* tetragonal GaAlSb2 (space group P-4m2), Gd(Ga) defect, ordered alloy: HSE only stable charge 0.00 e
* hydroxylated hexagonal La2O3(0001) with a surface OH concentration of 10.0 × 10¹⁴ cm⁻², N atom (in C7H11NZr; bonded to 2 C and Zr; accepting an H bond from O) of the adsorbed product of the step O-H* + O-Zr(C5H5)(NMe2)2* → (O)2Zr(C5H5)(NMe2)* + HNMe2 (earlier: ZrCp(NMe2)3 binds at O-H and loses NMe2 as HNMe2), adsorbed at a surface density of 0.83 × 10¹⁴ per cm²: PBEsol ΔSCF on r2SCAN+rVV10 geometries (remark: its lab check passed, but had no case like this; one of several forms of this termination; the surface is metastable, as it has a lower form; the product may have lower forms; a little less sure, as it converged slowly) core-level N 1s binding energy (from the vacuum level of the adsorbate-free surface, calibrated to one measured line) 401.13 eV